Simulation summary

crystal	symmetry	method	root-mean-square displacement of zinc atoms along a at 298 K [Å]	root-mean-square displacement of zinc atoms along b at 298 K [Å]	rms vibrational amplitude of zinc in the c direction at 298 K [Å]	root-mean-square displacement of manganese atoms along a at 298 K [Å]	root-mean-square displacement of manganese atoms along b at 298 K [Å]	rms vibrational amplitude of manganese in the c direction at 298 K [Å]
Zn2MnSbO6	P1, #1	r²SCAN+U	0.074	0.071	0.090	0.059	0.062	0.058